Within BLYP, the (100) surface of Al3PAs2 (I-4m2) (4.0 Å film) (remark: doubtful: it includes the strain energy of another functional's geometry) is found to have a surface energy of 0.5 J/m2.
S_O (2-fold site) in sanmartinite (ZnWO4) (site fraction 1/16) was studied in r²SCAN+D3(BJ)-ATM, where its theoretical widest gap near the Fermi level equals 2.771 eV and its theoretical gap between filled and empty levels equals 2.771 eV.
Within sX-LDA, an InAlPAs(010) slab (Cm) (10.2-Å-thick slab) is found to have an electron affinity of 4.4 eV.
Within HSE06 hybrid DFT, the (110) surface of TiPt (P4/mmm) (5.9 Å film) (remark: doubtful: it includes the strain energy of another functional's geometry) is found to have a surface energy of 2.3 J/m2.
Within DFT-LDA, C_i^× in Y2PtGa8 (P4/mmm) (44-atom cell, chemical potentials of the pure elements) (remark: doubtful: it includes the strain energy of another functional's geometry) is found to have a formation energy of 1.8 eV.
Within SOGGA, Y_La in Mg2LaAg (F-43m) (site fraction 1/8) is found to have a density of states within about 0.4 eV of the Fermi level of 0.583 states/eV per atom.
Within HSE06 hybrid DFT, Pt7ZnCu (P312) is found to have a volume of 15 Å³/atom.
Within MACE-MPA-0 (machine-learned potential), V_Hf^× in HfZrSe3Te (P-3m1) (36-atom cell, chemical potentials of the pure elements) (remark: doubtful: it includes the strain energy of another functional's geometry) is found to have a formation energy of 6.6 eV.